With r2SCAN on r2SCAN+rVV10 geometries, we obtain for a surface Mo atom (bonded to O and 10 Mo, and to Co of the adsorbate; 1.1 Å below the adsorbate-free surface's top heavy atom) beside reacted dicobalt hexacarbonyl tert-butylacetylene (rearranged) on Mo(110), with half a layer of O in threefold hollows (2×1) (coverage 0.55 per nm²) (remark: other products may be lower) a Bader charge of Mo (ground state) of 0.41 e and a Bader charge of Mo (with the core hole, counting its charge) of -0.04 e.